First-principles data

Formula & Symmetry & System & Theory & Result & measured \\
\hline
CaBa$_{2}$TeO$_{6}$ & Fm$\bar{3}$m & - & r²SCAN & calculated band gap E$_{g}$ 4.17 eV & - \\
Fe$_{4}$CaSrO$_{7}$ & Cc & - & r2SCAN+U & compression modulus 97 GPa & - \\
Rb6O2Te & Fm-3m & - & r²SCAN & total magnetic moment per atom 0.00 Bohr magnetons per atom & - \\
Co$_{2}$Na$_{4}$Rb$_{2}$O$_{5}$ & P4$_{2}$/mnm & - & r2SCAN+rVV10 & theoretical density 3.75 g/cm^3; energy relative to competing phases -14 meV per atom; atomization energy per atom 3.75 eV atom⁻¹ & - \\
VCa$_{2}$O$_{3}$ & C2/m & - & r2SCAN+U & maximum atomic magnetic moment μ$_{max}$ 2.25 μB; spontaneous magnetization 0.00 T; min(E$_{non}$-FM) − E$_{FM}$ -89 meV per magnetic atom & - \\
Al5TaN6 & C2/m & - & r²SCAN & calculated band gap E$_{g}$ 0.00 eV & - \\
SnTi$_{3}$N & Cmcm & - & r²SCAN & compression modulus 147 GPa & - \\
(101) CoTaSi surface & Pnma & treated as non-magnetic & r²SCAN & E$_{vac}$ − E$_{F}$ 4.24 eV & - \\
ScCuSe$_{2}$ & C2/m & - & r2SCAN+rVV10 & Debye velocity v$_{D}$ 2.81 km/s; fastest elastic wave speed in any crystal direction 5.01 km/s; slowest speed of sound in any crystal direction 2.12 km/s; longitudinal acoustic impedance of the polycrystalline aggregate 24.8 MRayl; Cahill minimum thermal conductivity κ$_{min}$ at 300 K 0.67 W/m-K & - \\
SnSb$_{2}$Te$_{4}$ & R$\bar{3}$m & - & r2SCAN+rVV10 & E$_{form}$ -0.18 eV atom⁻¹ & formation enthalpy -143.6 kJ/mol, or -0.2126 eV/atom (298 K, EMF measurements) \\
Nd2Ti3O8Cl2 & Pbcn & - & r2SCAN+rVV10 & rigidity modulus 53 GPa; elastic modulus (E) 134 GPa & - \\
α-Sb$_{2}$O$_{3}$ & - & - & r2SCAN+rVV10 & lattice energy 228.5 kJ/mol & - \\
Ra2CoNi4Ge4 & C2/m & - & r²SCAN & E$_{form}$ -0.37 eV atom⁻¹ & - \\
Y4InN3 & P63/mmc & - & HSE06 & calculated band gap E$_{g}$ 0.00 eV & - \\
MgLaNaH$_{6}$ & P3 & - & r²SCAN & first-step weight loss due to H$_{2}$ release 1.31 % & - \\
LaAg3Ni4O12 & Im-3 & (310) surface & r²SCAN & E$_{surf}$ 1.50 J m-2 & - \\